DFT results

orthorhombic B$_4$PN$_3$ [Imm2] by MACE-MPA-0 (machine-learned potential) (remark: doubtful: it includes the strain energy of another functional's geometry) → alloy formation enthalpy from the Fmm2 parent compounds BN and BP 394.8 meV atom⁻¹
orthorhombic B$_2$PN [Amm2] by HSE06 (remark: doubtful: it includes the strain energy of another functional's geometry) → alloy formation enthalpy from the Fmm2 parent compounds BN and BP 428.9 meV atom⁻¹
orthorhombic B$_4$P$_3$N [Imm2] by GFN1-xTB (tight binding) (remark: doubtful: the cell and its end members may not have kept one structure) → alloy formation enthalpy from the Fmm2 parent compounds BN and BP 135.1 meV atom⁻¹